Computed values

amorphous mixed oxide of indium, gallium and zinc in the atomic proportions 1:4:1, O atom (bonded to 3 Ga at 1.84 to 2.00 Å), pristine, quenched model 3; r2SCAN with semicore states (remark: such values missed their lab check; a learned potential made the glass); oxygen-17 quadrupolar coupling C_Q 5.29 MHz
amorphous InGaO_x (In/Ga = 1/1), O atom (bonded to 1 In and 2 Ga; 3.71 Å from the defect) at interstitial H (charge -1; as a hydroxyl; nearest metals In at 2.4 Å, Ga at 2.6 Å, In at 2.8 Å, Ga at 3.1 Å and Ga at 3.3 Å); DFT-r2SCAN (remark: such values missed their lab check; a learned potential made the glass; metals trap two of the electrons, and in HSE06 such forms are almost never as stable as charge +1); oxygen-17 quadrupolar coupling C_Q 5.05 MHz; ηQ 0.10
amorphous InGaO_x (In/Ga = 1/5), O atom (bonded to 2 In and 1 Ga at 1.93 to 2.25 Å), pristine, quenched model 3; LAK on r2SCAN geometries (remark: such values missed their lab check; a learned potential made the glass); oxygen-17 quadrupolar coupling C_Q -2.38 MHz
amorphous In-Zn oxide (In:Zn = 5:1), O atom (bonded to 3 In; 2.61 Å from the defect) at interstitial H (charge +1; as a hydroxyl; nearest metals In at 2.4 Å, In at 2.6 Å, Zn at 2.8 Å, In at 2.8 Å and In at 2.8 Å); LAK on r2SCAN geometries (remark: such values missed their lab check; a learned potential made the glass); oxygen-17 quadrupolar coupling C_Q 4.40 MHz
amorphous InGaO_x (In/Ga = 1/2), O atom (bonded to 2 In and 1 Ga; 3.59 Å from the defect) at an O vacancy (charge +2; the missing O was bonded to 2 In and 1 Ga; nearest metals Ga at 2.0 Å, In at 2.1 Å, In at 2.5 Å, In at 3.0 Å and In at 3.2 Å); HSE06 on r2SCAN geometries (remark: such values missed their lab check; a learned potential made the glass); oxygen-17 quadrupolar coupling C_Q 5.42 MHz
amorphous InGaZnO4 cooled from the melt at 3 K/ps, O atom (bonded to 2 In and 2 Zn; 3.20 Å from the defect) at interstitial H (charge +1; as a hydroxyl; nearest metals Ga at 2.2 Å, Zn at 2.4 Å, Zn at 2.4 Å, Zn at 2.5 Å and In at 2.7 Å); LAK on r2SCAN geometries (remark: such values missed their lab check; a learned potential made the glass); oxygen-17 quadrupolar coupling C_Q 2.09 MHz
amorphous mixed oxide of indium, gallium and zinc in the atomic proportions 1:1:2, O atom (bonded to 1 In and 3 Zn; 2.50 Å from the defect) at interstitial H (charge -1; as H on metal; nearest metals Zn at 1.8 Å, Zn at 1.8 Å, Zn at 2.5 Å, Zn at 2.7 Å and In at 3.0 Å); HSE06 on r2SCAN geometries (remark: such values missed their lab check; a learned potential made the glass; usually not the lowest form at this charge); oxygen-17 quadrupolar coupling C_Q 3.88 MHz
amorphous mixed oxide of indium, gallium and zinc in the atomic proportions 1:3:6, O atom (bonded to 1 Ga and 2 Zn; to 1 Ga and 3 Zn without the defect; 2.49 Å from the defect) at an O vacancy (charge +2; the missing O was bonded to 1 Ga and 3 Zn; nearest metals Zn at 2.0 Å, Zn at 2.5 Å, Zn at 2.8 Å, Zn at 2.8 Å and Ga at 3.0 Å); LAK on r2SCAN geometries (remark: such values missed their lab check; a learned potential made the glass; includes a lasting rearrangement of the glass); oxygen-17 quadrupolar coupling C_Q 3.72 MHz
amorphous GaZnO_x (Ga/Zn = 5/1), O atom (neighbours Ga at 1.90 Å (which has 4 O), Ga at 1.94 Å (4 O), Zn at 2.00 Å (4 O), Zn at 2.22 Å (4 O); 2.38 Å from the defect) at an O vacancy with one H 2.4 Å away (charge -1; as H on metal; the missing O was bonded to 3 Ga; the metals nearest to the vacant site are Ga at 1.5 Å, Ga at 1.7 Å, Ga at 2.1 Å, Ga at 3.1 Å and Zn at 3.4 Å); DFT-r2SCAN (remark: such values missed their lab check; a learned potential made the glass; metals trap two of the electrons); oxygen-17 quadrupolar coupling C_Q 3.69 MHz; ηQ 0.54
amorphous GaZnO_x (Ga/Zn = 1/2), O atom (bonded to 1 Ga and 2 Zn; 3.51 Å from the defect) at an O vacancy holding one H (charge -1; as H on metal; the missing O was bonded to 1 Ga and 2 Zn; nearest metals Zn at 1.4 Å, Ga at 1.6 Å, Zn at 2.3 Å, Zn at 3.2 Å and Zn at 3.3 Å); HSE06 on r2SCAN geometries (remark: such values missed their lab check; a learned potential made the glass; metals trap two of the electrons, and in HSE06 such forms are almost never as stable as charge +1); oxygen-17 quadrupolar coupling C_Q 3.74 MHz
amorphous Ga-Zn oxide (Ga:Zn = 1:1), O atom (bonded to 3 Ga; 3.25 Å from the defect) at interstitial H (charge -1; as a hydroxyl; nearest metals Zn at 2.4 Å, Zn at 2.5 Å, Ga at 2.6 Å, Ga at 2.8 Å and Zn at 3.0 Å); HSE06 on r2SCAN geometries (remark: such values missed their lab check; a learned potential made the glass; metals trap two of the electrons; includes a lasting rearrangement of the glass); oxygen-17 quadrupolar coupling C_Q 6.38 MHz
amorphous mixed oxide of indium, gallium and zinc in the atomic proportions 2:3:1, O atom (bonded to 2 In and 2 Ga; to 1 In and 2 Ga without the defect; 3.99 Å from the defect) at an O vacancy (charge +2; the missing O was bonded to 2 In, 1 Ga and 1 Zn; nearest metals In at 2.0 Å, Zn at 2.0 Å, In at 2.4 Å, Ga at 2.6 Å and Ga at 3.6 Å); LAK on r2SCAN geometries (remark: such values missed their lab check; a learned potential made the glass); oxygen-17 quadrupolar coupling C_Q 3.03 MHz
amorphous In-Zn oxide (In:Zn = 2:1), O atom (bonded to 2 In and 1 Zn; 3.56 Å from the defect) at interstitial H (charge +1; as a hydroxyl; nearest metals In at 2.5 Å, In at 2.6 Å, Zn at 2.7 Å, In at 2.8 Å and Zn at 2.9 Å); DFT-r2SCAN (remark: such values missed their lab check; a learned potential made the glass); oxygen-17 quadrupolar coupling C_Q 3.64 MHz; ηQ 0.48
amorphous In-Ga-Zn oxide (In:Ga:Zn = 2:1:3), O atom (neighbours Zn at 1.89 Å (which has 4 O), Zn at 1.96 Å (5 O), Zn at 2.09 Å (5 O), In at 2.12 Å (4 O); 2.89 Å from the defect) at interstitial H (charge -1; as H on metal; nearest metals In at 1.8 Å, Zn at 2.4 Å, Zn at 2.5 Å, In at 2.8 Å and Zn at 3.0 Å); LAK on r2SCAN geometries (remark: such values missed their lab check; a learned potential made the glass; usually not the lowest form at this charge); oxygen-17 quadrupolar coupling C_Q 1.40 MHz; ηQ 0.70
amorphous InZnO_x (In/Zn = 1/3), O atom (bonded to 1 In and 3 Zn; 2.59 Å from the defect) at an O vacancy with one H 3.9 Å away (charge -1; as H on metal; the missing O was bonded to 1 In and 3 Zn; the metals nearest to the vacant site are Zn at 1.5 Å, Zn at 1.7 Å, Zn at 1.8 Å, Zn at 2.6 Å and Zn at 2.9 Å); HSE06 on r2SCAN geometries (remark: such values missed their lab check; a learned potential made the glass; metals trap two of the electrons, and in HSE06 such forms are almost never as stable as charge +1); oxygen-17 quadrupolar coupling C_Q -2.46 MHz
amorphous GaZnO_x (Ga/Zn = 1/5), O atom (bonded to 4 Zn; 3.17 Å from the defect) at an O vacancy holding one H (charge -1; as H on metal; the missing O was bonded to 1 Ga and 3 Zn; nearest metals Ga at 1.6 Å, Zn at 1.7 Å, Zn at 2.1 Å, Zn at 2.2 Å and Zn at 3.0 Å); LAK on r2SCAN geometries (remark: such values missed their lab check; a learned potential made the glass; it may ionize in a larger cell; metals trap two of the electrons, and in HSE06 such forms are almost never as stable as charge +1); oxygen-17 quadrupolar coupling C_Q -1.88 MHz
amorphous GaZnO_x (Ga/Zn = 2/1), O atom (bonded to 1 Ga and 3 Zn; 2.47 Å from the defect) at an O vacancy (charge 0; the missing O was bonded to 2 Ga and 1 Zn; nearest metals Zn at 1.6 Å, Ga at 1.7 Å, Ga at 2.4 Å, Ga at 3.1 Å and Ga at 3.2 Å); HSE06 on r2SCAN geometries (remark: such values missed their lab check; a learned potential made the glass); oxygen-17 quadrupolar coupling C_Q -3.28 MHz
amorphous Ga2O3, O atom (neighbours Ga at 1.91 Å (which has 5 O), Ga at 1.96 Å (5 O), Ga at 1.99 Å (5 O); 2.78 Å from the defect) at interstitial H (charge -1; as H on metal; nearest metals Ga at 1.5 Å, Ga at 2.5 Å, Ga at 2.8 Å, Ga at 3.0 Å and Ga at 3.2 Å); LAK on r2SCAN geometries (remark: such values missed their lab check; a learned potential made the glass; usually not the lowest form at this charge; includes a lasting rearrangement of the glass); oxygen-17 quadrupolar coupling C_Q 3.46 MHz; ηQ 0.72
amorphous InGaO_x (In/Ga = 2/1), O atom (bonded to 2 In and 1 Ga; 3.70 Å from the defect) at an O vacancy holding one H (charge -1; as H on metal; the missing O was bonded to 4 In; nearest metals In at 2.1 Å, In at 2.2 Å, In at 2.3 Å, In at 2.4 Å and Ga at 2.7 Å); DFT-r2SCAN (remark: such values missed their lab check; a learned potential made the glass; it may ionize in a larger cell; metals trap two of the electrons, and in HSE06 such forms are almost never as stable as charge +1); oxygen-17 quadrupolar coupling C_Q 5.15 MHz; ηQ 0.22
amorphous mixed oxide of indium, gallium and zinc in the atomic proportions 10:1:1, O atom (bonded to 3 In at 2.07 to 2.11 Å), pristine, quenched model 6; r2SCAN with semicore states (remark: such values missed their lab check; a learned potential made the glass); oxygen-17 quadrupolar coupling C_Q 3.20 MHz
amorphous In-Ga-Zn oxide (In:Ga:Zn = 4:1:1), O atom (bonded to 2 In and 1 Ga; 1.79 Å from the defect) at interstitial H (charge -1; as a hydroxyl; nearest metals In at 2.6 Å, In at 2.6 Å, In at 2.7 Å, Ga at 3.1 Å and In at 3.1 Å); LAK on r2SCAN geometries (remark: such values missed their lab check; a learned potential made the glass; metals trap two of the electrons, and in HSE06 such forms are almost never as stable as charge +1; includes a lasting rearrangement of the glass); oxygen-17 quadrupolar coupling C_Q -4.09 MHz
amorphous InGaO_x (In/Ga = 3/1), O atom (bonded to 2 In and 1 Ga; to 3 In and 1 Ga without the defect; 3.56 Å from the defect) at an O vacancy holding two H (charge +2; as one H on metal and a hydroxyl; the missing O was bonded to 4 In; nearest metals In at 2.2 Å, In at 2.2 Å, In at 2.2 Å, In at 2.7 Å and In at 3.8 Å); HSE06 on r2SCAN geometries (remark: such values missed their lab check; a learned potential made the glass); oxygen-17 quadrupolar coupling C_Q 3.17 MHz
amorphous In-Ga-Zn oxide (In:Ga:Zn = 3:1:2), O atom (bonded to 2 In and 1 Ga; 3.32 Å from the defect) at an O vacancy with one H 2.8 Å away (charge -1; as H on metal; the missing O was bonded to 1 In, 1 Ga and 2 Zn; the metals nearest to the vacant site are Ga at 1.5 Å, In at 1.8 Å, Zn at 2.7 Å, Zn at 2.9 Å and Zn at 3.0 Å); LAK on r2SCAN geometries (remark: such values missed their lab check; a learned potential made the glass; it may ionize in a larger cell; metals trap two of the electrons, and in HSE06 such forms are almost never as stable as charge +1); oxygen-17 quadrupolar coupling C_Q 5.34 MHz
amorphous In-Ga-Zn oxide (In:Ga:Zn = 5:1:3), O atom (bonded to 4 In; 2.43 Å from the defect) at an O vacancy holding one H (charge -1; as H on metal; the missing O was bonded to 4 In; nearest metals In at 1.8 Å, In at 1.9 Å, In at 2.1 Å, In at 2.8 Å and Ga at 3.7 Å); LAK on r2SCAN geometries (remark: such values missed their lab check; a learned potential made the glass; it may ionize in a larger cell; metals trap two of the electrons, and in HSE06 such forms are almost never as stable as charge +1); oxygen-17 quadrupolar coupling C_Q 2.33 MHz
amorphous InZnO_x (In/Zn = 1/1), O atom (bonded to 4 Zn; 3.60 Å from the defect) at interstitial H (charge -1; as a hydroxyl; nearest metals Zn at 2.5 Å, Zn at 2.5 Å, In at 2.6 Å, In at 2.9 Å and In at 3.1 Å); HSE06 on r2SCAN geometries (remark: such values missed their lab check; a learned potential made the glass; it may ionize in a larger cell; metals trap two of the electrons, and in HSE06 such forms are almost never as stable as charge +1; includes a lasting rearrangement of the glass; the sign means little, as η is near 1); oxygen-17 quadrupolar coupling C_Q 1.82 MHz
amorphous In-Ga-Zn oxide (In:Ga:Zn = 3:1:1), O atom (bonded to 3 In; 3.29 Å from the defect) at an O vacancy holding one H (charge +1; as H on metal; the missing O was bonded to 1 In and 2 Ga; nearest metals Ga at 1.9 Å, Ga at 2.2 Å, In at 2.8 Å, In at 3.4 Å and In at 3.5 Å); DFT-r2SCAN (remark: such values missed their lab check; a learned potential made the glass); oxygen-17 quadrupolar coupling C_Q 4.69 MHz; ηQ 0.46
amorphous InZnO_x (In/Zn = 1/5), O atom (bonded to 2 In and 2 Zn; 3.48 Å from the defect) at interstitial H (charge -1; as H on metal; nearest metals Zn at 1.7 Å, Zn at 1.7 Å, Zn at 2.1 Å, Zn at 2.6 Å and In at 3.1 Å); DFT-r2SCAN (remark: such values missed their lab check; a learned potential made the glass; usually not the lowest form at this charge); oxygen-17 quadrupolar coupling C_Q 2.70 MHz; ηQ 0.52